Simulation summary

Task: estimate the r2SCAN+rVV10 result for ScHfSi (space group No. 194).
Answer: mean density of states in a window of roughly ±0.2 eV centred on E$_F$ 0.949 states/eV per atom

Task: estimate the DFT-LDA result for Ti2CrN3 (space group P-3m1) (+6.75% shear strain between [1-100] and [0001]).
Answer: mean density of states in a window of roughly ±0.2 eV centred on E$_F$ 0.576 states/eV per atom, near-E$_F$ spin polarization 25.54 % and largest atomic spin magnetic moment 1.987 Bohr magnetons

Task: estimate the DFT (PBE) result for L12 Ni$_3$Fe (space group No. 221).
Answer: mean density of states in a window of roughly ±0.2 eV centred on E$_F$ 0.742 states/eV per atom, near-E$_F$ spin polarization -58.83 % and largest atomic spin magnetic moment 2.958 Bohr magnetons
In experiments on it, the ordered moment is 2.97 μB (Cu3Au type (L1_2), for Fe, 298 K, neutron diffraction and magnetization).

Task: estimate the r2SCAN meta-GGA result for MnFeCoSn (space group F-43m).
Answer: mean density of states in a window of roughly ±0.2 eV centred on E$_F$ 1.039 states/eV per atom, average Fermi velocity 2.649 10⁵ m/s, near-E$_F$ spin polarization -51.60 % and largest atomic spin magnetic moment 3.138 Bohr magnetons

Task: estimate the DFT (PBEsol) result for MnCo2Pt (space group Pmm2).
Answer: mean density of states in a window of roughly ±0.2 eV centred on E$_F$ 1.419 states/eV per atom, average Fermi velocity 1.967 10⁵ m/s, near-E$_F$ spin polarization -8.89 % and largest atomic spin magnetic moment 2.962 Bohr magnetons

Q: What does optB88-vdW give for HfMoCN (space group No. 160)?
A: The mean density of states in a window of roughly ±0.2 eV centred on E$_F$ is 0.399 states/eV per atom and the average Fermi velocity is 4.947 10⁵ m/s.

Q: What does DFT (PBEsol) give for Ti$_2$CuAl (space group No. 123) (+1.8% [001]/[110] shear strain)?
A: The mean density of states in a window of roughly ±0.2 eV centred on E$_F$ is 0.985 states/eV per atom, the energy difference ΔE with respect to the unstrained lattice is 1.567 meV per atom and the tangential stress is 1.857 GPa.

Q: What does LDA (VWN) give for CuCdS2 (space group C2/m)?
A: The mean density of states in a window of roughly ±0.2 eV centred on E$_F$ is 0.330 states/eV per atom and the average Fermi velocity is 5.459 10⁵ m/s.

Task: estimate the DFT (PBEsol) result for YAgMg (space group P-62m) (on the lattice of YAgGe).
Answer: mean density of states in a window of roughly ±0.2 eV centred on E$_F$ 0.921 states/eV per atom

Task: estimate the DFT (PBEsol) result for TiNbCo3Al3 (space group R-3m).
Answer: mean density of states in a window of roughly ±0.2 eV centred on E$_F$ 0.647 states/eV per atom

Task: estimate the r2SCAN meta-GGA result for LaNiBN (space group P4/nmm) (+3% biaxial strain in the (100) plane).
Answer: mean density of states in a window of roughly ±0.2 eV centred on E$_F$ 0.431 states/eV per atom

Q: What does SCAN give for Mo$_6$AlSi (space group No. 200)?
A: The mean density of states in a window of roughly ±0.2 eV centred on E$_F$ is 0.492 states/eV per atom.

Q: What does rVV10 give for HfZr$_3$TiN$_5$ (space group No. 8) (+2.4% [001] uniaxial strain)?
A: The mean density of states in a window of roughly ±0.2 eV centred on E$_F$ is 0.371 states/eV per atom.

Q: What does DFT (PBE) give for WTi$_4$C$_5$ (space group No. 166) ((10$\bar{1}$0) in-plane biaxial strain of +1%)?
A: The mean density of states in a window of roughly ±0.2 eV centred on E$_F$ is 0.244 states/eV per atom, the energy difference ΔE with respect to the unstrained lattice is 3.652 meV per atom and the avg. in-plane stress (+ = tension) is 5.735 GPa.

Task: estimate the r2SCAN meta-GGA result for CoRuAl$_2$ (space group No. 123).
Answer: mean density of states in a window of roughly ±0.2 eV centred on E$_F$ 0.479 states/eV per atom and average Fermi velocity 4.497 10⁵ m/s

Q: What does rev-vdW-DF2 give for CuFeOTe (space group No. 129) ((001) in-plane biaxial strain of +2.4%)?
A: The mean density of states in a window of roughly ±0.2 eV centred on E$_F$ is 0.947 states/eV per atom, the near-E$_F$ spin polarization is -53.37 %, the largest atomic spin magnetic moment is 3.278 Bohr magnetons, the energy difference ΔE with respect to the unstrained lattice is 11.40 meV per atom and the avg. in-plane stress (+ = tension) is 4.115 GPa.